r2SCAN+rVV10//rev-vdW-DF2 predicts that the reaction Rh(EtCp)(cod)* + O* → Rh(cyclo[C(CHCH3)CHCHCHCH])(cod)* + OH* on Rh(211) precovered with 7.9 O per nm² (1.78 nm² cell, cod: 1,5-cyclooctadiene) (remark: the same calculation in rev-vdW-DF2 missed its lab check on clean surfaces' barriers; the layer rearranges into a higher form than its reference, and a lower one may exist; the slab's lower magnetic state isn't used) has a barrier height from the separately adsorbed reactants of 1.17 eV.
r2SCAN+rVV10//rev-vdW-DF2 predicts that the reaction Mo(CH2CHCH2)Cp(CO)2* + H* → Mo(CH2CHCH2)(CO)2* + CpH* on Mo(111) (remark: the same calculation in rev-vdW-DF2 missed its lab check; the path may rise further; the barrier may be far too high, as the path may not begin at the reactant's lowest pose; only an estimate, as no saddle converged) has a barrier height from the separately adsorbed reactants of 1.90 eV.
r2SCAN+rVV10//rev-vdW-DF2 predicts that the surface reaction CHCHCHCHCCH* + O* ⟶ CHCHCCHCCH* + OH* on the Ir(100) slab (remark: the same calculation in rev-vdW-DF2 missed its lab check) has a barrier height from the separately adsorbed reactants of 1.27 eV.
r2SCAN+rVV10//rev-vdW-DF2 gives the reaction Ru(acac)2(CO)2* + H* → Ru(acac)(CO)2* + Hacac* on Ru(0001) precovered with 7.5 H per nm² (1.59 nm² cell, Hacac: acetylacetone (enol), acac: acetylacetonate) (remark: the same calculation in rev-vdW-DF2 missed its lab check on clean surfaces' barriers; only an estimate, as no saddle converged) a barrier height from the separately adsorbed reactants of 1.63 eV.